First-principles data

interfacial Si dangling bond with two Si and one Ge neighbours at SiO2 on Si0.75Ge0.25(110) coherently strained to Si, 0.8 Å into the Si0.75Ge0.25 from interface 2, total charge 0, reaction: Si• + HF → Si-F + H
functional: HISS
remark: one path at one site in one model; not checked against measurements
ΔE_rxn (separated reactants → separated products): 0.52 eV

silicon dangling bond back-bonded to three silicon atoms near the interface of Al2O3 with Si(001), 0.5 Å into the Si from interface 2, the lower (001) face of Si against Al2O3, total charge 0, reaction: Si• + HCl → Si-Cl + H
functional: r2SCAN
remark: one path at one site in one model; not checked against measurements
ΔE_rxn (separated reactants → separated products): 0.40 eV